At the vdW-DF2 level, trifluoroacetylacetone (enol) adsorbed on bare Ru(0001) (coverage 0.99 per nm², intact) shows a shortest bond length between an C atom of the adsorbate and an Ru atom of the surface of 2.27 Å.

At the DFT-r2SCAN level, an O atom (bonded to 1 In and 3 Zn; 3.64 Å from the defect) at an O vacancy (charge +2; the missing O was bonded to 2 In and 1 Ga; nearest metals In at 2.2 Å, Ga at 2.5 Å, Zn at 3.2 Å, Zn at 3.3 Å and In at 3.3 Å) in amorphous indium gallium zinc oxide with an atomic ratio of In:Ga:Zn = 5:1:6 (remark: not checked against measurements; a learned potential made the glass; includes a lasting rearrangement of the glass; without the cell's charged background, about 0.2 eV higher per unit of positive charge; with the core hole its sign may differ) shows an O 1s BE shift (initial state only) vs. mean O BE of the defect-free film of 0.08 eV and an initial-state contribution to the O 1s binding energy shift, referenced to the same atom with no defect present of 0.02 eV.

At the HSE06 ΔSCF on r2SCAN geometries level, C on Al's site next to interstitial H in α-Al2O3 in R-3c (charge +2, atom: C with 3 O at 1.29 Å, part of the defect) (remark: such values missed their lab check) shows a C 1s core-level shift with respect to C_Al in the +1 charge state of 0.37 eV.

At the r2SCAN-D4/SMD//B3LYP-D4 with 12 explicit outer waters level, the aqueous half-reaction [TeO2(OH)4]²⁻ + 2 H⁺ + 2 e⁻ ⇌ [TeO2(OH)2]²⁻ + 2 H2O (remark: the method's mean absolute error on like measurements is 0.30 V) shows an E⁰ vs. standard hydrogen electrode of 0.82 V.

According to r2SCAN molecular dynamics, the recoil ejection of Si(CH3)2 from the surface of amorphous SiO2 with 4.1 Si-CH3 per nm² (one run with Si(CH₃)₂ recoiling as a unit at an initial 15.83 eV along the outward normal, bound to the surface by 2 Si–O bonds, its Si starting 2.64 Å below the uppermost atom, 1.45 nm² supercell at 0 K) (remark: a learned potential made the glass) has a magnetic moment enclosed by the atom-centred spheres of the Si(CH₃)₂ at a simulation time of 7.45 fs of 0.00 μB, a magnetic moment enclosed by the atom-centred spheres of the Si(CH₃)₂ at a simulation time of 15.94 fs of 0.00 μB, a magnetic moment enclosed by the atom-centred spheres of the Si(CH₃)₂ at a simulation time of 24.02 fs of 0.00 μB, a magnetic moment enclosed by the atom-centred spheres of the Si(CH₃)₂ at a simulation time of 35.1 fs of 0.00 μB, a magnetic moment enclosed by the atom-centred spheres of the Si(CH₃)₂ at a simulation time of 46.32 fs of 0.00 μB and a magnetic moment enclosed by the atom-centred spheres of the Si(CH₃)₂ at a simulation time of 57.96 fs of 0.00 μB.

According to r2SCAN+rVV10, AlMe2(OiPr) adsorbed on bare rutile TiO2(110) (0.87 intact molecules per nm²) (remark: at best metastable, as a reacted form is lower in r2SCAN+rVV10) has a Bader charge on the adsorbate (net, positive for electron loss) of 0.25 e and an adsorption-induced vacuum level shift of -0.32 eV.

At the PBEsol ΔSCF on r2SCAN+rVV10 geometries level, an F atom (in F5W; bonded to W; 1.3 Å above the adsorbate-free surface's top heavy atom) of reacted WF6 (split into F5W (on O and Zr) and F (on Zr)) on bare monoclinic ZrO2(-111) (coverage 0.75 per nm²) (remark: its lab check passed, but had no case like this; other products may be lower) shows a F 1s core ionization energy (relative to the vacuum level of the surface with no adsorbate, calibrated using one experimental peak) of 690.50 eV.

According to ωB97M-V//ωB97X-D3(BJ), gaseous TaH2F2⁻ (singlet, anion of: difluorodihydridotantalum) (remark: a ground state's spin is unsure) has a relative electronic energy of the triplet (singlet = 0) of 0.14 eV.

At the r2SCAN-D4//ωB97X-D3(BJ) level, gaseous FeI2(CO) (name: carbonyldiiodoiron) (remark: not checked against measurements; probably a little low, as the bonds to iodine come out too short) shows an electron affinity (vertical) of 2.25 eV and an anion vertical detachment energy of 3.16 eV.

At the rev-vdW-DF2 level, the elementary step *SiI → *I + *Si on the Si-terminated tetragonal MoSi₂(112) surface (remark: this method missed its lab check; the surface itself rearranges) shows a barrier height from the adsorbed reactant to the transition state of 0.07 eV.

At the PBE0-D3(BJ)/SMD//B3LYP-D4 level, the aqueous cleavage of the Si-O bond of Si(NHSiH3)2(OH)-OSiH3 (a cluster model of silicon oxynitride) by water (3 further explicit waters, in pure water, associative path) (remark: this method missed its lab check; the change with temperature is unreliable) shows a log₁₀(k_TST/s⁻¹) per bond (pure H₂O, 80 °C) of -0.8 and a log₁₀(k_TST/s⁻¹) per bond (pure H₂O, 160 °C) of -0.2.

According to r2SCAN+rVV10, wz-Al₀.₆₇Sc₀.₃₃N with a cation-site B concentration of 16.7% ((0001)-oriented film at -1% epitaxial strain, biaxial, one Al₂₄Sc₁₆B₈N₄₈ special quasirandom structure, uniform switching through the hexagonal layered (h-BN-type) phase) (remark: this method missed its lab check; real films switch at far lower fields) has an intrinsic coercive field for forward switching, from the steepest slope of the energy path of 37.8 MV/cm and an intrinsic coercive field from max. dE/dP along the path, backward switching of 23.7 MV/cm.

At the HSE06+D3(BJ)//r2SCAN+rVV10 level, a single Sb adatom on Si(111), with one CH3 on each top Si atom (unreacted with the surface) (remark: the same calculation in r2SCAN+rVV10 missed its lab check) shows an adsorption energy relative to the isolated gas-phase atom (positive = exothermic) of 0.21 eV.

At the r2SCAN+rVV10 level, a substrate-free film of 10 cation planes cut parallel to (110) from a halite-type MgO crystal (Fm-3m) (2×2 cell, with 1 × (3 O replaced by 2 N) on each face per 50 Å² cell) (remark: not checked against measurements; the k-mesh can miss a band edge) shows an ionisation energy I (mean of top and bottom faces) of 4.46 eV, a χ (mean of both faces) of 2.54 eV and a calculated bandgap (counting any surface states) of 1.93 eV.

At the r2SCAN+rVV10 level, perovskite SrTiO3 (stress-free, space group Cc, pseudocubic axes a ≤ b ≤ c) (remark: its symmetry isn't settled) shows a unit-cell edge length a of 3.894 Å, a length of lattice vector b of 3.899 Å, a c lattice parameter of 3.899 Å and a V/Z of 59.20 Å^3.

According to PW6B95-D3(BJ)//ωB97X-D3(BJ), the gas-phase reaction Hf(CH3O)3Cp + Si(OH)(CH3)(OSiH3)2 → Hf(OSi(CH3)(OSiH3)2)(CH3O)3 + CpH (second reactant: a molecular model of a silanol beside a methyl; surface modeled: a low-k organosilicate) (remark: not checked against measurements; another of the model's groups binds in the highest saddle, which may lie too low) has an enthalpy of the singlet transition state relative to the separated reactants at 298 K of 18.3 kJ mol⁻¹.

At the r2SCAN+rVV10 level, a bilayer of α-In2Se3 (fourfold side down) on α-In2Se3 (fourfold side up) sliding from AcBbA BcCaB to AcBbA CaAbC stacking (at -1% biaxial strain, sites lettered from the bottom, anions in capitals) (remark: not checked against measurements; a layer's own planes slip at some shifts, so it may keep its form only by symmetry; a change to the β form may be easier than sliding) shows a potential energy barrier for sliding one layer over the other of 18.54 meV per unit cell and an energy barrier per unit area for interlayer sliding of 1.347 meV/Å^2.

At the ωB97M-V/C-PCM//B3LYP-D4 level, H₃O⁺-mediated Zr–O bond hydrolysis in Zr(OH)₂F–OZr(OH)₃ (ZrO₂ cluster model) in aqueous solution (3 extra explicit H2O, [etchant] = 1 M, hydrolysis pathway) (remark: this method missed its lab check; includes the metal's uptake of water; the metal may hold too few waters; forms with a further bridge, which can be much lower, were left out) shows a ΔG of the reactant complex vs. separated reactants (25 °C) of -158.2 kJ mol⁻¹, a ΔG(separated reactants → TS) at 25 °C for Zr–O rupture of -90.1 kJ mol⁻¹ and a Gibbs free energy of the product complex relative to the separated reactants at 25 °C of -116.8 kJ mol⁻¹.

According to r2SCAN ΔSCF on r2SCAN+rVV10 geometries, a surface Y atom (bonded to 5 O, and to O of the adsorbate; 1.0 Å below the adsorbate-free surface's top heavy atom; one of 3 alike) beside reacted acetic acid (split into C2H3O2 (on Y) and H (on O)) on C-type (bixbyite) Y₂O₃(111) without adsorbates (adsorption density 0.52 nm⁻²) (remark: its lab check passed, but had no case like this; other products may be lower; less sure for a transition metal in a compound) has an Y 3d5/2 BE shift from the substrate signal of 0.28 eV, an initial-state contribution to the Y 3d5/2 core-level shift relative to the substrate peak of 0.18 eV and a relaxation contribution to the Y 3d5/2 chemical shift with respect to the substrate peak of 0.10 eV.

At the harmonic transition-state theory on rev-vdW-DF2 level, the reaction RhCp(CO)2* + O* → RhCp(CO)* + CO2* on Rh(111) precovered with 10.2 O per nm² (surface cell area 1.57 nm²) (remark: this method missed its lab check on clean surfaces' barriers; may be too fast, as any rise to the separated fragments isn't counted) shows a log10 of the forward rate constant in s⁻¹ at 200 °C, per site at unit coverages of 0.8, a log10 of the forward rate constant in s⁻¹ at 300 °C, per site at unit coverages of 3.0 and a log10 of the forward rate constant in s⁻¹ at 400 °C, per site at unit coverages of 4.5.

According to transition-state theory on ωB97M(2)//PBE0-D3(BJ), the gas-phase reaction Y(NiPr2)3 → YH(NiPr2)2 + iPrN=CMe2 (remark: not checked against measurements; the saddle lies below the separated products) has a common logarithm of the unimolecular rate coefficient in the high-pressure limit (s⁻¹), 200 °C of 1.6, a common logarithm of the unimolecular rate coefficient in the high-pressure limit (s⁻¹), 300 °C of 4.0 and a common logarithm of the unimolecular rate coefficient in the high-pressure limit (s⁻¹), 400 °C of 5.5.

At the LAK on r2SCAN geometries level, an O atom (bonded to 1 In, 1 Ga and 1 Zn; 3.33 Å from the defect) at an O vacancy holding one H (charge +1; as H on metal; the missing O was bonded to 1 In, 2 Ga and 1 Zn; nearest metals Ga at 1.9 Å, Zn at 2.1 Å, In at 2.3 Å, Ga at 2.5 Å and Ga at 2.9 Å) in amorphous InGaZnO₄ (a-InGaZnO₄) (remark: such values missed their lab check; a learned potential made the glass) shows a ¹⁷O C_Q of 4.83 MHz.

According to DFT-HSE06, ZrO₂ in the polar orthorhombic phase (space group Pca2_1, No. 29) with uncompensated V_O on 1.56% of O sites (fully relaxed (zero stress), Zr₃₂O₆₃ supercell, single ferroelectric domain, Voigt axes 1 ∥ long lattice vector and 3 ∥ P counted from fluorite) (remark: not checked against measurements) has an elastic stiffness coefficient c44 (Voigt notation) of 89 GPa, an elastic stiffness coefficient c55 (Voigt notation) of 83 GPa and an elastic stiffness coefficient c66 (Voigt notation) of 123 GPa.

At the optB88-vdW//rev-vdW-DF2 level, the surface reaction Al(N(CH₃)₂)3(ads) + Ti(CH₃)Cl₃(ads) → Al(N(CH₃)₂)3Cl(ads) + Ti(CH₃)Cl₂(ads) on Al-terminated γ-TiAl(110) (remark: this method puts whole depositions too far uphill) shows a reaction energy with each species adsorbed separately of 0.28 eV.

According to scalar-relativistic PBE0, the oxygen–krypton neutral-atom pair in isolation (most stable electronic state found, E = 0 for the dissociated atoms) (remark: not checked against measurements) has an interaction energy at a separation of 0.15 Å of 9609.2 eV, an interaction energy at a separation of 0.2 Å of 5566.4 eV, an interaction energy at a separation of 0.25 Å of 3592.5 eV, an interaction energy at a separation of 0.3 Å of 2382.5 eV, an interaction energy at a separation of 0.35 Å of 1624.3 eV and an interaction energy at a separation of 0.4 Å of 1141.2 eV.

According to ωB97X-D3(BJ), gaseous GeMe(NMe2)⁺ (doublet, cation of: (dimethylamido)(methyl)germanium) has a stockholder (Hirshfeld) charge on Ge of 0.64 e, a Hirshfeld (stockholder) charge of the coordinated methyl group of 0.15 e, a net Hirshfeld charge on the dimethylamide ligand of 0.21 e, an unpaired spin population on germanium from Hirshfeld analysis of 0.70, a CH3 spin population (Hirshfeld) of 0.22 and a NMe2 Hirshfeld spin population of 0.08.

According to r2SCAN+rVV10, the etch step (*Ge)2(*GeH)GeH + HF(g) + H2O(g) → (*Ge)(*GeH)GeHF + *GeH + H2O(g) (HF breaking the Ge-Ge back bond, with H2O as the proton's relay) on dimerized Ge(100)-(2×1) with one terminal Ge-H bond per dimer atom (1.28 nm² surface cell) (remark: its k-points omit Γ, so the gap may be too wide) has a highest occupied level of the slab relative to the vacuum level before reaction of -4.93 eV, a vacuum-aligned LUMO level of the starting slab of -3.54 eV and a slab HOMO energy vs. vacuum after reaction, with any gas-phase product removed of -5.19 eV.

At the r2SCAN+rVV10//rev-vdW-DF2 level, PH₂* on Cu(111) (remark: the same calculation in rev-vdW-DF2 missed its lab check) shows a ΔE_form (ref. PH₃(g) and H₂(g)) of -1.00 eV.

According to HSE06 on r2SCAN geometries, an H atom (neighbours Ga at 1.53 Å (which has 3 O); nearest O at 2.72 and 2.78 Å; H at 2.01 Å) at an O vacancy holding two H (charge 0; as two H on metals; the missing O was bonded to 1 In, 1 Ga and 1 Zn; nearest metals Ga at 2.2 Å, Zn at 2.2 Å, In at 2.3 Å, Zn at 3.3 Å and Zn at 3.5 Å) in amorphous indium gallium zinc oxide with an atomic ratio of In:Ga:Zn = 1:3:6 (remark: such values missed their lab check, which had only other elements; a learned potential made the glass) has a C_Q(²H) of 0.084 MHz and an asymmetry η_Q of the quadrupole coupling tensor of 0.01.

According to transition-state theory with Eckart tunneling on r2SCAN-D4//ωB97X-D3(BJ), the gas-phase reaction Hf(N(CH3)2)3Cp + SiH3OH → Hf(N(CH3)2)3(OSiH3) + CpH (second reactant: a molecular model of a lone silanol, in its smallest model; surface modeled: silica) (remark: not checked against measurements) has a decadic logarithm of the reaction rate constant in cm³ per molecule per second at 100 °C in the high-pressure limit of -19.2, a decadic logarithm of the reaction rate constant in cm³ per molecule per second at 200 °C in the high-pressure limit of -18.4, a decadic logarithm of the reaction rate constant in cm³ per molecule per second at 300 °C in the high-pressure limit of -17.9 and a decadic logarithm of the reaction rate constant in cm³ per molecule per second at 400 °C in the high-pressure limit of -17.5.

At the r2SCAN+SOC + a Boltzmann size-effect model level, full-Heusler LiIrGa₂ (orientation-averaged, single crystal, diffuse surface scattering (p = 0)) (remark: not checked against measurements; its bulk resistivity comes from a calculation that missed its lab check) shows a 295 K resistivity of a square nanowire, 5 nm × 5 nm cross-section of 36.6 uOhm cm, a 295 K resistivity of a square nanowire, 10 nm × 10 nm cross-section of 27.7 uOhm cm, a 295 K resistivity of a square nanowire, 20 nm × 20 nm cross-section of 23.4 uOhm cm and a 295 K resistivity of a square nanowire, 50 nm × 50 nm cross-section of 21.0 uOhm cm.

At the rev-vdW-DF2 level, the decomposition of surface-bound CF₃CHO to surface-bound CF₃CO and hydrogen adatom on Ir(111) (remark: the saddle is mainly another motion than the bond's breaking) shows a transition-state C–H bond length for the bond being broken of 1.20 Å, a magnitude of the TS imaginary frequency with the slab atoms held fixed of 29 1/cm, a net Bader charge of the adsorbate at the transition state of -0.52 e and an E_ZPE(TS) − E_ZPE(IS) of -0.07 eV.